{"formula": "Ge(100)-(2×1):H, one H per surface dimer atom", "case": "reaction Ge-H* + Zr(NMe2)4 → Ge-Zr(NMe2)3* + HNMe2 (ligand exchange on a hydrogen-ended surface), 1.28 nm² cell", "xc": "rev-vdW-DF2//r²SCAN+rVV10", "remark": "not checked against measurements", "adsorption energy prior to reaction, negative for binding [eV]": -0.60, "overall reaction energy, from separated reactants to separated products [eV]": -0.53, "reaction energy from separated reactants to adsorbed products, before desorption [eV]": -0.97, "energy needed to release the adsorbed product into the gas phase [eV]": 0.44}
{"formula": "clean tantalum (110) surface", "case": "reaction SiH3(NiPr2) → SiH3* + NiPr2* (dissociative adsorption), 1.23 nm² cell", "xc": "rev-vdW-DF2//r²SCAN+rVV10", "remark": "not checked against measurements", "adsorption energy prior to reaction, negative for binding [eV]": -2.44, "ΔE_rxn from the separated reactants to the product, at the most favourable site found [eV]": -2.90}
{"formula": "hydroxylated α-Al2O3(0001) with 15.3 bridging OH per nm²", "case": "reaction O-H* + ZrBr4 → O-ZrBr3* + HBr (first ligand exchange), 1.37 nm² cell", "xc": "r²SCAN+rVV10", "remark": "not checked against measurements", "adsorption energy prior to reaction (negative values indicate binding) [eV]": -2.76, "energy of the separated products relative to the separated reactants [eV]": -1.31, "ΔE_rxn (separated reactants → separated products, best site found) [eV]": -1.83}
{"formula": "Si(111) slab whose topmost Si atoms each carry one H", "case": "reaction Si-H* + Zr(NMe2)4 → Si-Zr(NMe2)3* + HNMe2 (ligand exchange on a hydrogen-ended surface), 1.15 nm² cell", "xc": "HSE06-D3(BJ)//r²SCAN+rVV10", "remark": "not checked against measurements", "adsorption energy prior to reaction (negative values indicate binding) [eV]": -0.79, "energy of the separated products relative to the separated reactants [eV]": -0.52, "reaction energy from isolated reactants to adsorbed products (before desorption) [eV]": -0.83, "energy change on desorption of the product molecule (adsorbed → gas) [eV]": 0.31}
{"formula": "α-cristobalite SiO2(101) with 4.9 single silanols per nm²", "case": "etch step (*CH2)SiF3 + H2O(g) → *CH3 + SiF3(OH)(g) (H2O breaking the last Si-C back bond), 1.63 nm² cell", "xc": "HSE06-D3(BJ)//r²SCAN+rVV10", "remark": "not checked against measurements", "pre-reaction adsorption energy (negative = favorable) [eV]": -0.57, "energy of the separated products relative to the separated reactants [eV]": -0.57, "reaction energy ΔE at the most favourable site found (isolated reactants to isolated products) [eV]": -0.63, "reaction energy from separated reactants to adsorbed products [eV]": -1.26, "energy required to desorb the volatile reaction product [eV]": 0.69}
{"formula": "bare AlN(10-10)", "case": "etch step CH2F2(g) → CH2 (on 1 N) + 2 F (each on 1 Al), with the surface's Al-N formed, and Al-N parted (CH2F2 breaking its C-F bond), 0.93 nm² cell", "xc": "rev-vdW-DF2//r²SCAN+rVV10", "remark": "not checked against measurements; crowded by its periodic images", "pre-reaction adsorption energy (negative = favorable) [eV]": -0.82, "E(product) − E(separated reactants) [eV]": -5.34}
{"formula": "clean Ge(001)-2×1", "case": "reaction SiHCl3(g) → SiCl3* + H* (dissociative adsorption; SiCl3 goes to the Sn atom and H to the Ge atom) at neighbouring atoms of two dimers in one row (bare Ge and bare Sn), 2.56 nm² cell", "xc": "RPBE//r²SCAN+rVV10", "remark": "not checked against measurements", "adsorption energy prior to reaction, negative for binding [eV]": 0.28, "energy of the product relative to the separated reactants [eV]": -0.22}
{"formula": "a-InGaZnO4 slab with a surface OH concentration of 6.9 per nm²", "case": "reaction O-InEt2* + H2O → O-InEt(OH)* + C2H6 (co-reactant's ligand exchange; following O-H* + InEt3 → O-InEt2* + C2H6; the grafted In is bonded to two O of the surface), 1.16 nm² cell", "xc": "RPBE//r²SCAN+rVV10", "remark": "not checked against measurements; one patch of a glass that a learned potential made", "adsorption energy prior to reaction (negative values indicate binding) [eV]": -0.28, "ΔE_rxn (separated reactants → separated products, best site found) [eV]": -1.29}
{"formula": "diamond(100)-(2×1), with one F on each dimer atom", "case": "etch step (*C)2CF2 + H(g) → (*C)CHF2 + *C• (H• breaking the C-C back bond; once the site has reacted with 1 F2), 1.01 nm² cell", "xc": "ωB97M-V//r²SCAN+rVV10", "remark": "not checked against measurements", "pre-reaction adsorption energy, negative for a bound state [eV]": 0.01, "E(product) − E(separated reactants) [eV]": -2.05, "ΔE (separated reactants → product, best site) [eV]": -2.73}
{"formula": "a-Si3N4 with 4.3 NH2/nm² and 4.3 NH/nm²", "case": "etch step (*N)2(*NH)Si(NH2) + HF(g) → (*N)2(*NH)SiF + NH3(g) (HF replacing NH2), at the Si that starts bonded to N at 1.71, N at 1.71, N at 1.81 and N at 1.85 Å, whose 1.71 Å bond breaks, 1.16 nm² cell", "xc": "r²SCAN+rVV10", "remark": "not checked against measurements; a proton is already shared or passed in the adsorbed state; one patch of a glass that a learned potential made; one site of one small amorphous model; the surface is metastable, as it has a lower form", "pre-reaction adsorption energy (negative = favorable) [eV]": -0.93}
{"formula": "TiN(111), with a full layer of NH in the places of the next N", "case": "reaction N-H* + Ti(OiPr)4 → N-Ti(OiPr)3* + iPrOH (first ligand exchange), 0.93 nm² cell", "xc": "rev-vdW-DF2//r²SCAN+rVV10", "remark": "not checked against measurements", "adsorption energy prior to reaction, negative for binding [eV]": -1.15, "overall reaction energy, from separated reactants to separated products [eV]": -0.11, "reaction energy ΔE, separated reactants → separated products, at the most favorable site found [eV]": -0.76, "reaction energy from separated reactants to adsorbed products, before desorption [eV]": -0.24, "energy needed to release the adsorbed product into the gas phase [eV]": 0.13}
{"formula": "(01-12) surface of α-AlF3 at its hexacoordinate site", "case": "ligand transfer F* + AlCl(CH3)2 → CH3* + AlFCl(CH3), which hands CH3 to a top Al atom (originally bonded to 6 F; already with 2 CH3 in place of as many F), 1.92 nm² cell", "xc": "ωB97M-V//r²SCAN+rVV10", "remark": "not checked against measurements", "pre-reaction adsorption energy, negative for a bound state [eV]": -2.06}